First-principles data

Q: What does r2SCAN-D4/SMD//B3LYP-D4 give for F⁻-promoted aqueous Si-Si hydrolysis in Si(SiH3)(OH)2-SiH3 (Si cluster model) (microsolvated by 3 extra waters, 1 mol/L etchant, associative route) (remark: this method missed its lab check; the change with temperature is unreliable)?
A: The per-bond log10 TST rate (rate in s⁻¹) for 1 M etchant at T = 80 °C is 1.1.

Task: estimate the a collision-limit estimate on r2SCAN-D4//PBE0-D3(BJ) result for the gas-phase reaction [GeI2]2 → 2 GeI2 (remark: not checked against measurements).
Answer: log10 of the upper limit to the high-pressure-limit rate constant (s⁻¹) at 200 °C 9.1, log10 of the upper limit to the high-pressure-limit rate constant (s⁻¹) at 300 °C 10.8 and log10 of the upper limit to the high-pressure-limit rate constant (s⁻¹) at 400 °C 12.1

Q: What does HSE give for C-for-O substitution in the amorphous HfO2 layer of an Ru(0001)-electrode stack (1.3 Å from the outermost atomic plane of the electrode at interface 1, coordinated by 3 Hf and 1 Ru, 10.5×10¹³ cm⁻²) (remark: one site in one model; the defect moves or rebonds away from this site; includes another atom's leaving its site; run without spin)?
A: The ΔN_Bader of the electrode due to the defect (positive for electrons gained) is 0.02 and the net atomic charge of C from Bader analysis is -1.11 e.

Task: estimate the rev-vdW-DF2 result for subsurface interstitial O under the Si-terminated Mo3Si(110) surface (1.5 O atoms/nm², most stable site up to 2.15 Å deep).
Answer: Δr_max (host atoms) 0.46 Å and host deformation energy 1.97 eV

Q: What does binary-encounter-Bethe (BEB) theory on Hartree-Fock orbitals with an ωB97M-V threshold give for gaseous RuCl3 (name: ruthenium trichloride) (remark: not checked against measurements; Hartree-Fock's electronic state may differ from DFT's)?
A: The Maxwell-averaged electron ionisation rate coefficient ⟨σv⟩ at T_e = 2 eV is 2.2e-16 m³/s, the Maxwell-averaged electron ionisation rate coefficient ⟨σv⟩ at T_e = 3 eV is 2.1e-15 m³/s, the Maxwell-averaged electron ionisation rate coefficient ⟨σv⟩ at T_e = 5 eV is 1.6e-14 m³/s and the Maxwell-averaged electron ionisation rate coefficient ⟨σv⟩ at T_e = 10 eV is 8.8e-14 m³/s.

Q: What does r2SCAN+rVV10 with HSE06 band edges give for an interstitial Ta atom in 2H-WSe2 (#194) (under the most favourable growth conditions for the dopant, Δμ_Ta = -0.97 eV relative to the elemental phase) (remark: a lower state may be missing; not checked against measurements)?
A: The defect formation energy of the +3 charge state for E_F at the valence band edge is 4.32 eV, the defect formation energy of the +2 charge state for E_F at the valence band edge is 4.36 eV, the defect formation energy of the +1 charge state for E_F at the valence band edge is 5.59 eV, the defect formation energy of the 0 charge state for E_F at the valence band edge is 6.43 eV, the defect formation energy of the -1 charge state for E_F at the valence band edge is 7.80 eV and the defect formation energy of the -2 charge state for E_F at the valence band edge is 9.06 eV.

Task: estimate the HSE06-D3(BJ) on r2SCAN+rVV10 geometries result for a single Ar atom on freestanding pristine 1L h-BN (remark: r2SCAN+rVV10 missed its lab check on the few such cases measured; bonds of the sheet break open; partly strain, at r2SCAN+rVV10's lattice constant).
Answer: permeation TS energy (gas-phase reference) 13.92 eV and permeation barrier height E(TS) − E(physisorbed) 14.01 eV

Task: estimate the rev-vdW-DF2//r2SCAN+rVV10 result for the reaction Ta(NMe2)5 → Ta(NMe2)4* + NMe2* (Ta(NMe2)5 = pentakis(dimethylamido)tantalum) on bare (110) face of molybdenum (simulation cell cross-section 1.12 nm²) (remark: not checked against measurements).
Answer: E(adsorbed products) − E(separated reactants), with the surface annealed -2.87 eV

Task: estimate the PBEsol on r2SCAN geometries result for the (0001) 1SSF(4,2) in SiC (#186) (6H stacking, Zhdanov sequence taken in the direction of the Si face, hole density of 10×10²⁰ /cm³ in the valence band) (remark: not checked against measurements).
Answer: planar fault energy 2.5 mJ/m²

Q: What does RPBE//rev-vdW-DF2 give for the reaction Ru(EtCp)(dmpd)(g) + 19 O2(g) → Ru(s) + 14 CO2(g) + 10 H2O(g) (dmpd: 2,4-dimethylpentadienyl) (remark: this method missed its lab check, putting depositions too far uphill)?
A: The ZPE-uncorrected reaction energy (electronic energies only) is -77.59 eV, the ΔG_rxn (200 °C, each gas at 1 bar) is -79.56 eV, the ΔG_rxn (300 °C, each gas at 1 bar) is -80.06 eV and the ΔG_rxn (400 °C, each gas at 1 bar) is -80.57 eV.

Q: What does GGA-PBEsol give for the band of the Si-P stretch of PH2 bonded to Si (mixed with the motion of the slab's own bonds; one mode per cell) at the reacting site after the step PH3(g) → PH2* + H* (at an adatom and the nearest rest atom (bare Si and bare Si)) on clean Si(111)-2×2 with adatoms (supercell cross-section 1.5 nm²) (remark: the product may have lower forms)?
A: The ω_harm is 453 cm-1.

Q: What does PBE0-D3(BJ) give for the gas-phase reaction GeBr3 → GeBr2 + Br?
A: The interatomic distance from germanium to the bromine atom of the leaving ligand in the reactant is 2.312 Å, the total WMBO to the leaving ligand is 0.99, the relaxed force constant of the dissociating bond is 183 N/m, the q_Bader(leaving ligand) in the reactant is -0.41 e and the vertical electronic dissociation energy (unrelaxed fragments) is 176 kJ/mol.

Task: estimate the transition-state theory on r2SCAN+rVV10 result for the reaction Si-H + HBr → Si-Br + H2 of one molecule with one Si-H bond in amorphous hydrogenated silicon carbonitride (a-SiCN:H) containing 39 at.% hydrogen (Si36N22C28H54 model) (attack at Si bearing 1 H, 2 N and 1 C, leaving H attached to 1 Si, at one 1.5 Å bond selected for a low-energy TS) (remark: not checked against measurements; the glass is a bond-switching model; may be several orders of magnitude too high; no tunnelling or back reaction).
Answer: decadic logarithm of the rate coefficient in s⁻¹ for a molecule in the site neighbouring the bond at 25 °C -4.6 and log10 of the reaction rate per bond in s⁻¹ at 25 °C, in equilibrium with the gas at 1 bar -4.6

Q: What does r²SCAN give for GaN (#186) (wurtzite-type, uniaxial deformation normal to (0001) without Poisson relaxation)?
A: The Ga-N bond length (most elongated bond of this type) under a tensile strain of 13% is 2.225 Å and the Ga-N bond length (most elongated bond of this type) under a tensile strain of 15% is 2.315 Å.

Q: What does r2SCAN+rVV10 give for the reaction [C2F3O2]* + Mo(CO)6 → [C2F3O2]Mo(CO)5* + CO at a full inhibitor layer of CF3COOH (bound by CF3COOH + OH* → C2O2F3* + H2O; 3.4 per nm²) on OH-terminated amorphous SiO2 (4.1 OH nm⁻²) (simulation cell cross-section 1.45 nm²) (remark: not checked against measurements; one patch of a glass that a learned potential made; the slab has a lower form)?
A: The energy change of reaction from isolated reactants to adsorbed products is 0.47 eV and the reaction energy from the separated reactants to the separated products is 0.62 eV.

Task: estimate the DD-r2SCAN result for a substitutional Ti impurity at the Si site in β-Si3N4 (#176) (spin magnetic moments of 1 and 2 μB in charge states -1 and -2, respectively).
Answer: mass-weighted lattice relaxation ΔQ between the -1 and -2 charge states 1.58 amu^½ Å and max. atomic displacement, -1/-2 0.17 Å